Calculated properties

formula; symmetry; functional; result
monoclinic C15H18BrNO3; P2_1; r2SCAN+rVV10; "electrons per atom (filled shells, N 2p) 1.9; band centre from the valence band top (filled shells, N 2p) -7.87 eV; electrons per atom (filled shells, Br 4p) 5.0; band centre from the valence band top (filled shells, Br 4p) -2.05 eV"
orthorhombic Ag2Zn3Ga8; Cmmm; r²SCAN; "electrons per atom (filled shells, Ga 4p) 2.2; band centre from the Fermi level (filled shells, Ga 4p) -3.86 eV"
monoclinic Ti3Rh2Pt2; C2/m; r²SCAN; "electrons per atom (filled shells, Ti 3d) 2.8; band centre from the Fermi level (filled shells, Ti 3d) -2.64 eV; electrons per atom (filled shells, Rh 4d) 8.3; band centre from the Fermi level (filled shells, Rh 4d) -3.18 eV; electrons per atom (filled shells, Pt 5d) 8.9; band centre from the Fermi level (filled shells, Pt 5d) -4.01 eV"
La2Ir9Al16; Immm; r²SCAN; "electrons per atom (filled shells, Al 3p) 2.1; band centre from the Fermi level (filled shells, Al 3p) -4.25 eV"